Calculated properties

According to r2SCAN+SOC, silver at the magnesium position in MgYCuP$_{2}$ (P3m1) (on 1 of 9 sublattice sites) has a computed E$_{gap}$ (HOMO-LUMO) of 0.000 eV.
According to DFT (PBEsol), europium oxybromide (P4/nmm) has a reflectance (589 nm) of 9.960 %, a n(589 nm) of 1.883, an imaginary refractive index (589 nm) of 0.232, a n(193 nm) of 2.670 and an imaginary refractive index (193 nm) of 1.194.
At the DFT (PBEsol) level, a neutral Ni-on-Ti antisite in BaTiNiAs2 (I-4m2) (25-atom cell) (remark: doubtful: the moment doesn't fit the electron count, so bands are partly filled on this k-mesh) shows a total spin moment per cell of 0.510 μB and a largest local magnetic moment (spin contribution) of 0.113 μB.
According to r2SCAN+D3(BJ), the (100) surface of GaAlBAs$_{3}$ (Imm2) (3.8 Å slab) has a conduction band minimum below the vacuum level of 3.7 eV.
According to r2SCAN+SOC, a neutral hafnium vacancy (site 7 of 7) in Hf$_{7}$TaC$_{6}$N$_{2}$ (Cm) (calculated in a cell of 48 atoms) has an electronic DOS in a window of about ±0.4 eV centered on the Fermi energy of 0.160 states/eV per atom.
At the r2SCAN meta-GGA level, the (110) surface of Pd4Te (P-421c) (3.8 Å film) shows a surface energy σ of 1.3 J m-2.
According to r2SCAN+SOC, NbTi$_{2}$SiC$_{4}$ (Pm) (remark: doubtful: it includes the strain energy of another functional's geometry) has a formation energy per atom of -0.2 eV/atom.
According to DFT (PBEsol), Ni substituting for Pd (site 2 of 2) in YPd4P2 (C2/m) (1 in 16) has an electronic DOS in a window of about ±0.4 eV centered on the Fermi energy of 0.422 states/eV per atom.